Substitutional vanadium on the tungsten site (site 2 of 2) in orthorhombic ordered W0.75Mo0.25O3 in Pmm2, No. 25 (1 in 6) was studied in PET-OMAD-S (machine-learned potential), where its substitution energy equals 1.4 eV. Within revTPSS, ullmannite-type PdSbSe (remark: doubtful: it includes the strain energy of another functional's geometry) is found to have a formation enthalpy of -0.4 eV atom⁻¹.